When the (010) surface plane of scandium gallium aluminum nitride Sc₂Ga₃AlN₆ (No. 65) (6.4 Å film) is calculated with DFT-HSE06, the mean nearest-neighbour distance is 2.055 Å, the slab thickness d between the centres of the outermost atoms is 4.231 Å and the minimum distance between any two atoms is 1.996 Å.

When the cadmium mercury zinc selenide CdHgZn₆Se₈ (No. 8) is calculated with Stillinger-Weber (force field), the Debye temperature from elastic constants is 250.9 K.

We ran DFT-PBEsol on cobalt monosilicide (CoSi) (No. 12) and found that its V/N is 11 A^3/atom.

When a two-dimensional (2D) nanosheet of niobium oxide dibromide (NbOBr₂) (No. 5) (2 layers) is calculated with rVV10, the cleavage energy is 0.3 J m-2.

We ran DFT-r2SCAN on the neutral gallium vacancy (V_Ga) in Ga₂In₃P₂Sb₃ (No. 5) (30-atom cell, from the pure elements) and found that its defect formation enthalpy ΔH_f is 3.1 eV.

When Pb₂Ru₂YLaSi₂ (No. 2) is calculated with vdW-DF-cx, the density of states N(E) averaged over approximately E_F ± 0.4 eV is 0.427 states/eV per atom.

We ran DFT-HSE06 on the palladium bismuth arsenide PdBiAs (No. 198) and found that its calculated E_gap is 0.0 eV.

We ran DFT-r2SCAN on Se substituting for B in NbB2 (P-3m1) (1 in 36) and found that its ΔE_sub is 7.8 eV.

When YMnAl₃ intermetallic (No. 221) is calculated with PET-OMat-S (machine-learned potential), the bulk modulus is 81 GPa.

When the (0001) surface plane of Co₃Ga₂Al₂ intermetallic (No. 166) (12.8 Å film) is calculated with DFT-PBEsol, the density of states N(E) averaged over approximately E_F ± 0.2 eV is 0.733 states/eV per atom.

We ran DFT-HSE06 on the (100) surface plane of indium sulphide (In₂S₃) (No. 44) (11.8 Å film) and found that its E_surf is 0.4 J m-2.

When gold substituting for palladium (Au_Pd) in merenskyite (palladium ditelluride) (1 in 9) is calculated with r²SCAN+SOC, the density of states N(E) averaged over approximately E_F ± 0.4 eV is 0.482 states/eV per atom.

We ran DFT-PBEsol on cadmium substituting for zinc (Cd_Zn) (site 1 of 3) in Ca₂Au₃Zn₄Al intermetallic (No. 21) (1 in 12) and found that its cell length a is 5.783 Å, its b-axis lattice constant is 5.800 Å, its lattice constant c is 11.54 Å, its mean distance between the dopant and its 8 nearest neighbours is 2.822 Å and its relative change in volume per atom is 1.242 %.

When gold substituting for yttrium (Au_Y) in yttrium hexaboride (YB₆) (No. 221) (1 in 4) is calculated with PBEsol+SOC, the density of states N(E) averaged over approximately E_F ± 0.4 eV is 0.130 states/eV per atom.

When the strontium tin phosphide Sr₄SnP (No. 123) is calculated with TM, the density of states N(E) averaged over approximately E_F ± 0.4 eV is 0.408 states/eV per atom.

We ran optB88-vdW on a HgAsP(11-20) slab (No. 160) (5.2 Å film) and found that its E_vac − E_VBM is 4.9 eV.